Calculated properties

Task: estimate the DFT-r2SCAN result for antipolar Pbca HfO$_2$ co-doped with 6.25% Gd and 6.25% Sc on the cation sublattice and charge-compensated by 3.12% vacancies on the O sublattice (unstressed, disorder represented by a single Hf$_{28}$Gd$_2$Sc$_2$O$_{62}$ quasirandom cell) (remark: not checked against measurements).
Answer: energy relative to the polar Pca21 phase -8.3 meV per formula unit

Task: estimate the DFT-r2SCAN result for N-decorated O vacancy near the interface of amorphous Al$_2$O$_3$ on amorphous InGaZnO$_4$ (z = 1.4 Å into amorphous Al$_2$O$_3$, with z = 0 at interface 2) (remark: one site in one model; not checked against measurements).
Answer: binding energy (positive if bound) relative to a free N atom (charge +1 before and after) 4.32 eV and binding energy (positive if bound) relative to a free N atom (charge 0 before and after) 6.27 eV

Q: What does transition-state theory on optB88-vdW//r2SCAN+rVV10 give for the reaction O-H* + MoF6 → O-MoF5* + HF (with that O pulled off the surface in the product's settled form) on a-TiO$_2$ with an OH site density of 4.1 sites/nm² (1.46 nm² surface unit cell, gas-phase pressure of 10 Pa) (remark: r2SCAN+rVV10 missed its lab check on sticking probabilities; a higher saddle may lie on the way; an unconfirmed saddle; one patch of a glass that a learned potential made; with estimated vibrations)?
A: The Arrhenius activation energy of the reaction from the adsorbed state (250 °C) is 0.53 eV, the log10 of the rate constant of the reaction from the adsorbed state in s⁻¹ (250 °C) is 9.0, the log10 of the reverse rate constant in s⁻¹ (250 °C) is 11.2 and the log10 of the reaction probability per collision (250 °C) is -3.0.

Task: estimate the optB88-vdW//rev-vdW-DF2 result for the reaction MoCp2Cl2* → MoCpCl2* + (Cp)* on Mo(110) (remark: the same calculation in rev-vdW-DF2 missed its lab check; the path may rise further; it probably has a faster way to split; only an estimate, as no saddle converged; further bonds break past the saddle).
Answer: activation barrier from the adsorbed reactant 0.08 eV and energy of the transition state relative to the gas-phase reactant -3.01 eV